Simulation summary

According to PET-OMat-S (machine-learned potential), Rh3Cu7(1 0 0) (C2/m) (12.9 Å thick) has a γ_surf of 2.08 J m-2. According to PET-OMAD-S (machine-learned potential), the (101) surface of rutile WO2 (P42/mnm) (7.1 Å film) has a γ_surf of 1.50 J m-2. At the EAM (force field) level, Ta10W(0 0 1) (C2/m) (18.5 Å thick) shows a γ_surf of 2.52 J m-2. According to r²SCAN, the (11-20) surface of SrCa2Te3 (P-3m1) (13.6 Å film) has a γ_surf of 0.66 J m-2. At the LDA level, NiCuAl2(1 1 0) (Fm-3m) (8.2 Å thick) (remark: doubtful: it includes the strain energy of another functional's geometry) shows a γ_surf of 1.60 J m-2. According to r2SCAN+D3(BJ), SrZn2AlSi(1 0 0) (I4mm) (10.6 Å thick) has a γ_surf of 1.16 J m-2. According to PBEsol, In5As2Sb3(11-20) (R-3m) (6.1 Å thick) has a γ_surf of 0.53 J m-2. At the HSE06 level, Y3Pt2AgIn3(10-10) (P-62m) (13.3 Å thick) (remark: doubtful: it includes the strain energy of another functional's geometry) shows a γ_surf of 1.41 J m-2. According to HSE06, ScZnIn2(0 0 1) (Cmcm) (5.0 Å thick) (remark: doubtful: it includes the strain energy of another functional's geometry) has a γ_surf of 0.72 J m-2. According to r2SCAN+SOC, HgP2(0 0 1) (P43212) (19.6 Å thick) (remark: doubtful: it includes the strain energy of another functional's geometry) has a γ_surf of 0.40 J m-2. According to r2SCAN+rVV10, MgSc3Ni2(1 1 0) (P4/mmm) (8.9 Å thick) has a γ_surf of 1.41 J m-2. According to PBEsol, Fe3Pt2Ni(1 0 0) (C2/m) (6.4 Å thick) has a γ_surf of 1.73 J m-2.